DFT results

According to transition-state theory on HSE06-D3(BJ)//r2SCAN+rVV10 with a ωB97M-V cluster correction, the etch step (*Si)3Si(OH) + HF(g) → (*Si)2SiF(OH) + *SiH (HF breaking the Si-Si back bond) on Si(111), with one H on each top Si atom (1.15 nm² cell) (remark: r2SCAN+rVV10 missed its lab check on barriers) has a log10 of the rate of crossing the barrier in s⁻¹ (from the gas at 1 Torr, per free site, 25 °C) of -24.2, a log10 of the rate of crossing the barrier in s⁻¹ (from the gas at 1 Torr, per free site, 250 °C) of -12.7, a log10 of the rate of crossing the barrier in s⁻¹ (from the gas at 1 Torr, per free site, 600 °C) of -6.4, a log10 of the rate constant of crossing the barrier in s⁻¹ (from the adsorbed state, 25 °C) of -21.3, a log10 of the rate constant of crossing the barrier in s⁻¹ (from the adsorbed state, 250 °C) of -7.2 and a log10 of the rate constant of crossing the barrier in s⁻¹ (from the adsorbed state, 600 °C) of 0.3. At the transition-state theory on r2SCAN+rVV10 level, the reaction O-AlEt2* + H → O-AlEt(CH2CH2)* + H2 (hydrogen abstraction by a radical; following O-H* + AlEt3 → O-AlEt2* + C2H6; the grafted Al is bonded to one O and one OH of the surface) on hydroxylated α-cristobalite SiO₂(101) (single silanols, 4.9 OH/nm²) (cell area 1.63 nm²) (remark: not checked against measurements) shows a log10 of the rate of crossing the barrier in s⁻¹ (from the gas at 1 Torr, per free site, 200 °C) of 5.6, a log10 of the rate of crossing the barrier in s⁻¹ (from the gas at 1 Torr, per free site, 300 °C) of 5.6 and a log10 of the rate of crossing the barrier in s⁻¹ (from the gas at 1 Torr, per free site, 400 °C) of 5.5.